DFT results

| formula | symmetry | method | relative increase in electrical resistivity with temperature at 300 K [% per K] | specific electrical resistance at 77 K [uOhm cm] | ρ_wire (8 nm, 300 K, best of three axes) [uOhm cm] | 300 K current-weighted mean free path of conduction electrons [nm] | Drude relaxation time at 300 K [fs] | electronic heat conductivity λ_e at 300 K by the Wiedemann–Franz–Lorenz law [W/m·K] |
|---|---|---|---|---|---|---|---|---|
| hexagonal Ba5Al5Pb | P-6m2, no. 187 | r2SCAN | 0.35 | 16 | 110 | 7.3 | 12 | 9.0 |
| DyAg2In | Fm-3m | r2SCAN | 0.34 | 4.5 | 36 | 8.4 | 9.8 | 36 |